Computed values

1. gas-phase reaction IrCl → Ir + Cl: a collision-limit estimate on ωB97M-V//PBE0-D3(BJ) (remark: not checked against measurements; spin-orbit coupling is treated only roughly) log10 of an upper bound on the high-pressure rate constant in s⁻¹ (200 °C) -22.2, log10 of an upper bound on the high-pressure rate constant in s⁻¹ (300 °C) -15.7, log10 of an upper bound on the high-pressure rate constant in s⁻¹ (400 °C) -11.1
2. gas-phase reaction BH2(OH) → BH2 + OH: a collision-limit estimate on ωB97M-V//PBE0-D3(BJ) (remark: not checked against measurements) log10 of an upper bound on the high-pressure rate constant in s⁻¹ (200 °C) -52.5, log10 of an upper bound on the high-pressure rate constant in s⁻¹ (300 °C) -40.2, log10 of an upper bound on the high-pressure rate constant in s⁻¹ (400 °C) -31.6
3. gas-phase reaction InH2Me → InHMe + H: a collision-limit estimate on ωB97M-V//PBE0-D3(BJ) (remark: not checked against measurements) log10 of an upper bound on the high-pressure rate constant in s⁻¹ (200 °C) -16.7, log10 of an upper bound on the high-pressure rate constant in s⁻¹ (300 °C) -10.8, log10 of an upper bound on the high-pressure rate constant in s⁻¹ (400 °C) -6.7
4. gas-phase reaction [Ga(OtBu)3]2 → 2 Ga(OtBu)3: a collision-limit estimate on r2SCAN-D4//PBE0-D3(BJ) (remark: not checked against measurements) log10 of an upper bound on the high-pressure rate constant in s⁻¹ (200 °C) -0.5, log10 of an upper bound on the high-pressure rate constant in s⁻¹ (300 °C) 3.2, log10 of an upper bound on the high-pressure rate constant in s⁻¹ (400 °C) 5.7
5. gas-phase reaction [GaMe2(OiPr)]2 → 2 GaMe2(OiPr): a collision-limit estimate on ωB97M-V//PBE0-D3(BJ) (remark: not checked against measurements) log10 of an upper bound on the high-pressure rate constant in s⁻¹ (200 °C) -0.3, log10 of an upper bound on the high-pressure rate constant in s⁻¹ (300 °C) 3.4, log10 of an upper bound on the high-pressure rate constant in s⁻¹ (400 °C) 5.9
6. gas-phase reaction TiI(NMe2)3 → TiI(NMe2)2 + NMe2: a collision-limit estimate on CCSD(T)//PBE0-D3(BJ) (remark: not checked against measurements) log10 of an upper bound on the high-pressure rate constant in s⁻¹ (200 °C) -18.8, log10 of an upper bound on the high-pressure rate constant in s⁻¹ (300 °C) -11.9, log10 of an upper bound on the high-pressure rate constant in s⁻¹ (400 °C) -7.1
7. gas-phase reaction SbCl2(hmds) → SbCl2 + hmds, hmds: bis(trimethylsilyl)amido: a collision-limit estimate on ωB97M(2)//PBE0-D3(BJ) (remark: not checked against measurements) log10 of an upper bound on the high-pressure rate constant in s⁻¹ (200 °C) -14.0, log10 of an upper bound on the high-pressure rate constant in s⁻¹ (300 °C) -7.9, log10 of an upper bound on the high-pressure rate constant in s⁻¹ (400 °C) -3.6
8. gas-phase reaction Mg(thd)2 → Mg(thd) + thd, thd: 2,2,6,6-tetramethyl-3,5-heptanedionato: a collision-limit estimate on ωB97M(2)//PBE0-D3(BJ) (remark: not checked against measurements) log10 of an upper bound on the high-pressure rate constant in s⁻¹ (200 °C) -36.0, log10 of an upper bound on the high-pressure rate constant in s⁻¹ (300 °C) -25.8, log10 of an upper bound on the high-pressure rate constant in s⁻¹ (400 °C) -18.6
9. gas-phase reaction Ti(NMe2)3(OEt) → Ti(NMe2)2(OEt) + NMe2: a collision-limit estimate on ωB97M-V//PBE0-D3(BJ) (remark: not checked against measurements; unsure, as CCSD(T) disagrees) log10 of an upper bound on the high-pressure rate constant in s⁻¹ (200 °C) -13.6, log10 of an upper bound on the high-pressure rate constant in s⁻¹ (300 °C) -7.7, log10 of an upper bound on the high-pressure rate constant in s⁻¹ (400 °C) -3.6
10. gas-phase reaction SiMe3(OiPr) → SiMe3 + OiPr: a collision-limit estimate on r2SCAN-D4//PBE0-D3(BJ) (remark: not checked against measurements) log10 of an upper bound on the high-pressure rate constant in s⁻¹ (200 °C) -31.6, log10 of an upper bound on the high-pressure rate constant in s⁻¹ (300 °C) -22.6, log10 of an upper bound on the high-pressure rate constant in s⁻¹ (400 °C) -16.3
11. gas-phase reaction SeMe(NEtMe) → SeMe + NEtMe: a collision-limit estimate on ωB97M-V//PBE0-D3(BJ) (remark: not checked against measurements) log10 of an upper bound on the high-pressure rate constant in s⁻¹ (200 °C) -2.4, log10 of an upper bound on the high-pressure rate constant in s⁻¹ (300 °C) 1.3, log10 of an upper bound on the high-pressure rate constant in s⁻¹ (400 °C) 3.9
12. the gas-phase reaction LaCl3(thf) → LaCl3 + THF, thf: tetrahydrofuran: a collision-limit estimate on ωB97M(2)//PBE0-D3(BJ) (remark: not checked against measurements) log10 of an upper bound on the high-pressure rate constant in s⁻¹ (200 °C) 3.7, log10 of an upper bound on the high-pressure rate constant in s⁻¹ (300 °C) 6.3, log10 of an upper bound on the high-pressure rate constant in s⁻¹ (400 °C) 8.1
13. gas-phase reaction GaMe2(NHEt) → GaMe2 + NHEt: a collision-limit estimate on PBE0-D3(BJ) (remark: not checked against measurements) log10 of an upper bound on the high-pressure rate constant in s⁻¹ (200 °C) -19.1, log10 of an upper bound on the high-pressure rate constant in s⁻¹ (300 °C) -12.4, log10 of an upper bound on the high-pressure rate constant in s⁻¹ (400 °C) -7.7
14. gas-phase reaction Ge(EtCp)2 → Ge(EtCp) + EtCp: a collision-limit estimate on PBE0-D3(BJ) (remark: not checked against measurements) log10 of an upper bound on the high-pressure rate constant in s⁻¹ (200 °C) -8.0, log10 of an upper bound on the high-pressure rate constant in s⁻¹ (300 °C) -2.9, log10 of an upper bound on the high-pressure rate constant in s⁻¹ (400 °C) 0.6
15. gas-phase reaction SiH3(StBu) → SiH3 + StBu: a collision-limit estimate on PBE0-D3(BJ) (remark: not checked against measurements) log10 of an upper bound on the high-pressure rate constant in s⁻¹ (200 °C) -19.7, log10 of an upper bound on the high-pressure rate constant in s⁻¹ (300 °C) -13.0, log10 of an upper bound on the high-pressure rate constant in s⁻¹ (400 °C) -8.4
16. the gas-phase reaction ScCl2(OSiMe3) → ScCl2 + OSiMe3: a collision-limit estimate on ωB97M(2)//PBE0-D3(BJ) (remark: not checked against measurements) log10 of an upper bound on the high-pressure rate constant in s⁻¹ (200 °C) -43.6, log10 of an upper bound on the high-pressure rate constant in s⁻¹ (300 °C) -32.7, log10 of an upper bound on the high-pressure rate constant in s⁻¹ (400 °C) -25.0